Simulation summary

With transition-state theory on r²SCAN+rVV10, we obtain for the reaction SiH3Cl → SiH3* + Cl* on amorphous HfO2 surface with an OH density of 6.7 nm⁻² (1.19 nm² cell, gas at 10 Pa) (remark: this method missed its lab check on sticking probabilities; a lower path may exist; an adduct forms first, over the path's highest saddle; one patch of a glass that a learned potential made; other bonds change too) a common logarithm of the rate coefficient for the reverse process (per second) at 250 °C of 4.0.